| formula | case | method | remark | a_iso(¹⁷O) [MHz] | A_dip(¹⁷O) (A∥ = A_iso + 2A_dip) [MHz] |
|---|---|---|---|---|---|
| monoclinic Ga2O3 | nitrogen at the oxygen position, charge +2, spin 1/2, on the O site with 3 Ga at a mean 1.91 Å, about C1 symmetry, nucleus: O with 3 Ga at 1.83 to 1.95 Å, 2.65 Å from the atom with the most spin | r2SCAN on HSE06 geometries | in a test radical the isotropic part was over 25% off the all-electron value | -6.34 | -4.42 |